Simulation summary

r2SCAN+rVV10//rev-vdW-DF2 predicts that SiIOCH<sub>3</sub>* dissociation to CH<sub>3</sub>O* and SiI* on the Si termination of ZrSi<sub>2</sub>(021) (c < a < b setting) (remark: the same calculation in rev-vdW-DF2 missed its lab check) has an activation barrier from the adsorbed reactant of 0.75 eV.
hybrid DFT (HSE06) gives oxygen interstitial near the heterointerface of an amorphous Al<sub>2</sub>O<sub>3</sub> film on amorphous In<sub>3</sub>GaZn<sub>2</sub>O<sub>8</sub> (2.9 Å inside amorphous Al<sub>2</sub>O<sub>3</sub> from interface 2, 2×Al + 1×In bonding in charge state +2, 2×Al + 1×Zn in charge state -2) (remark: one site in one model; shallow levels aren't counted; includes a wider rearrangement of the stack; the defect moves or rebonds away from this site; its depth differs with its charge) a stable charge with the Fermi level at the VBM of amorphous In3GaZn2O8 of 2 e and a stable charge with the Fermi level at the CBM of amorphous In3GaZn2O8 of -2 e.
transition-state theory with Eckart tunneling on ωB97M-V//ωB97X-D3(BJ) gives the gas-phase reaction Nb(NH<sub>2</sub>)<sub>2</sub>Cl<sub>3</sub> + NH<sub>3</sub> → Nb(NH<sub>2</sub>)<sub>3</sub>Cl<sub>2</sub> + HCl (remark: this method missed its lab check on rates) a log10 of the rate constant in cm³ molecule⁻¹ s⁻¹ (100 °C, high-pressure limit) of -18.5, a log10 of the rate constant in cm³ molecule⁻¹ s⁻¹ (200 °C, high-pressure limit) of -17.5, a log10 of the rate constant in cm³ molecule⁻¹ s⁻¹ (300 °C, high-pressure limit) of -16.8 and a log10 of the rate constant in cm³ molecule⁻¹ s⁻¹ (400 °C, high-pressure limit) of -16.3.
r2SCAN on HSE06 geometries predicts that a substitutional Pt impurity at the Zr site in monoclinic ZrO<sub>2</sub> (charge -3, spin 1/2, about C1 symmetry, nucleus: O with 3 Zr at 2.10 to 2.19 Å and 1 Pt at 2.33 Å, 2.33 Å from the atom with the most spin) (remark: this charge is never the stable one; in a test radical the isotropic part was over 25% off the all-electron value) has an isotropic ¹⁷O hyperfine coupling a of -90.2 MHz and an axial ¹⁷O hyperfine coupling b (A∥ = a + 2b) of -23.6 MHz.
transition-state theory on r2SCAN+rVV10 predicts that one In adatom at the triangular-microfaceted B step of the Zn(0001) surface (remark: this method missed its lab check on barriers; the prefactor is assumed, and may be tenfold off) has a rate per path of descending the step by exchange (25 °C) of 1.1e+08 s⁻¹, a rate per path of descending the step by exchange (100 °C) of 6.9e+08 s⁻¹, a rate per path of descending the step by exchange (250 °C) of 5.4e+09 s⁻¹ and a rate per path of descending the step by exchange (400 °C) of 1.7e+10 s⁻¹.
RPBE ΔSCF on r2SCAN+rVV10 geometries predicts that a C atom (in C3CoNO4; bonded to O and Co) of reacted Co(CO)3(NO) (split into C2CoNO3 (on Ir) and CO (on Ir and O)) on 0.25 ML O(fcc)/Ir(111)-(2×2) (coverage 0.98 × 10¹⁴ cm⁻²) (remark: its lab check passed, but had no case like this; other products may be lower) has a core-level C 1s binding energy (from the Fermi level, calibrated to one measured line) of 285.89 eV.
DFT (r2SCAN) gives Be on Al's site next to Si on Al's site in zinc-blende AlAs (F-43m) (charge 0, Cs symmetry, atom: the defect's Be, with 4 As as neighbours) an on-site force constant (stiffest axis, with all other atoms held) of 6.87 eV/Å², an on-site force constant (middle axis, with all other atoms held) of 6.47 eV/Å² and an on-site force constant (softest axis, with all other atoms held) of 5.38 eV/Å².
DFT (r2SCAN) gives a substitutional Be impurity at the B site in TaB<sub>2</sub> (tantalum boride) (#191) (remark: not checked against measurements; the ideal crystal is unstable in this method) a solution energy (against bulk Be and bulk B) of -0.32 eV.
harmonic transition-state theory on r2SCAN+rVV10//rev-vdW-DF2 gives the dissociation of adsorbed CH<sub>3</sub>CH<sub>2</sub>I into adsorbed C<sub>2</sub>H<sub>5</sub> and I on O-precovered Ru(0001) (9.8 O atoms per nm²) (slab area 1.02 × 10⁻¹⁴ cm² per cell) (remark: the same calculation in rev-vdW-DF2 missed its lab check on clean surfaces' barriers; a structure isn't fully relaxed) a log10 of the forward rate constant in s⁻¹ (200 °C) of 8.6, a log10 of the forward rate constant in s⁻¹ (300 °C) of 9.5 and a log10 of the forward rate constant in s⁻¹ (400 °C) of 10.1.
harmonic transition-state theory on r2SCAN+rVV10//rev-vdW-DF2 predicts that the reaction AlH<sub>3</sub>(N(CH<sub>3</sub>)<sub>3</sub>)* → AlH<sub>3</sub>* + N(CH<sub>3</sub>)<sub>3</sub>* on Mo(110) carrying 10.7 preadsorbed O per nm² (slab area 1.12 × 10⁻¹⁴ cm² per cell) (remark: the same calculation in rev-vdW-DF2 missed its lab check on clean surfaces' barriers; the layer rearranges into a higher form than its reference, and a lower one may exist; an adsorbed state may be short-lived; it may split as it lands; the layer has a lower arrangement that the search missed; only an estimate, as no saddle converged; may be too fast, as any rise to the separated fragments isn't counted; further bonds break past the saddle) has a log10 of the forward rate constant in s⁻¹ (200 °C) of 0.1, a log10 of the forward rate constant in s⁻¹ (300 °C) of 2.6 and a log10 of the forward rate constant in s⁻¹ (400 °C) of 4.4.
DFT (r2SCAN) predicts that vacancy-assisted La migration in intermetallic IrAl (#221) (occupying the Ir lattice site, associated with a missing Ir atom) (remark: not checked against measurements; the ideal crystal is unstable in this method; may not be converged with the cell's size; the host rearranges differently round the pair and the lone vacancy) has a solute-vacancy binding energy (positive if they attract) of 1.04 eV.
ωB97X-D3(BJ) predicts that the transition state of the gas-phase protolysis Ru(C2H5)Cp(CO)2 + H2O2 → Ru(OOH)Cp(CO)2 + C2H6 (singlet path, step 2 of 2) has a Ru-C distance (bond that the reaction breaks) of 3.81 Å, a Ru-C Mayer bond order (bond that the reaction breaks) of 0.02, a H-O distance (bond that the reaction breaks) of 2.83 Å, a H-O Mayer bond order (bond that the reaction breaks) of 0.00, a Ru-O distance (bond that the reaction forms) of 2.34 Å and a Ru-O Mayer bond order (bond that the reaction forms) of 0.25.